First-principles data

According to DFT-HSE06, FePO4 (space group Cmcm) has a computed bandgap energy of 2.45 eV.
At the DFT-PBEsol level, Zn2SnSiO6 (space group R3) (+1.2% equibiaxial strain in (0001)) shows a computed bandgap energy of 2.12 eV.
According to HSE06@PBE, AlB3N4 (space group Pmm2) has a computed bandgap energy of 4.57 eV.
At the optB88-vdW level, WMo2N3 (space group Cmc2_1) shows a computed bandgap energy of 0.00 eV.
According to r2SCANh, Sc2BiAlO6 (space group R3) (+4.5% shear strain between [11-20] and [0001]) has a computed bandgap energy of 3.58 eV.
At the revPBE level, GeTiO4 (space group F-43m) (constrained to the GeSiO4 lattice) shows a computed bandgap energy of 5.21 eV.
At the DFT-PBEsol level, HfTaTi2Si4 (space group Pm) shows a computed bandgap energy of 0.00 eV.
According to PBE0@PBE, Ga3AlN4 (space group P3m1) (-1.6% uniaxial strain along [0001]) has a computed bandgap energy of 4.42 eV. Measurements on Al0.25Ga0.75N (alloy, amorphous) find an optical gap of 4.1 eV (film, from transmission cutoff near 300 nm, UV-visible transmission).